{"compound": "monoclinic Mg8In2Sn", "space_group": "C2/m, no. 12", "method": "r2SCAN meta-GGA", "width of the hyperbolic frequency range [eV]": 0.00, "mean imaginary dielectric constant ε₂ due to interband transitions at wavelengths of 800 to 2500 nm": 63}
{"compound": "hexagonal Y2ZnC", "space_group": "P6_3/mmc, no. 194", "method": "r2SCAN meta-GGA", "absorption cross section per unit volume of a small sphere in water from 400 to 700 nm [μm²/μm³]": 23, "absorption cross section per unit volume of a small sphere in water from 700 to 1350 nm [μm²/μm³]": 8.2}
{"compound": "orthorhombic La3Ru", "space_group": "Cmcm, no. 63", "method": "r2SCAN meta-GGA", "electronic DOS at the Fermi energy [per eV per atom]": 1.18}
{"compound": "trigonal Hf3SnCN", "space_group": "P-3m1, no. 164", "method": "r2SCAN meta-GGA", "V_zz(Sn) [×10²¹ V/m²]": -26.6, "asymmetry parameter η of the Sn EFG tensor": 0.00, "V_zz(C) [×10²¹ V/m²]": 0.49, "asymmetry parameter η of the C EFG tensor": 0.00, "V_zz(N) [×10²¹ V/m²]": -0.62, "asymmetry parameter η of the N EFG tensor": 0.00}
{"compound": "tetragonal Ca2AuSn", "space_group": "P4/mmm, no. 123", "method": "r2SCAN meta-GGA", "R(450 nm) [%]": 49, "R(550 nm) [%]": 61, "R(633 nm) [%]": 67, "R(650 nm) [%]": 68}
{"compound": "tetragonal Ti5CoZn4", "space_group": "P4/mmm, no. 123", "method": "r2SCAN meta-GGA", "V_zz(Co) [×10²¹ V/m²]": 1.13, "asymmetry parameter η of the Co EFG tensor": 0.00, "abs(C_Q) for Co [MHz]": 11.5, "highest-frequency Co NQR line [MHz]": 2.47}
{"compound": "RbPrNb2O7", "space_group": "Imma", "method": "r2SCAN meta-GGA", "Bader partial charge averaged over Rb sites [e]": 0.90, "Bader partial charge averaged over Pr sites [e]": 2.25, "Bader partial charge averaged over Nb sites [e]": 2.84, "Bader partial charge averaged over O sites [e]": -1.26}
{"compound": "monoclinic Sn4Te2SeS", "space_group": "P2/m, no. 10", "method": "r²SCAN+rVV10", "Sn 5s projected DOS at the Fermi level (states/eV per Sn atom)": 0.001, "Sn 5p projected DOS at the Fermi level (states/eV per Sn atom)": 0.005, "Te 5s projected DOS at the Fermi level (states/eV per Te atom)": 0.001, "Te 5p projected DOS at the Fermi level (states/eV per Te atom)": 0.001, "Se 4p projected DOS at the Fermi level (states/eV per Se atom)": 0.001, "S 3p projected DOS at the Fermi level (states/eV per S atom)": 0.001}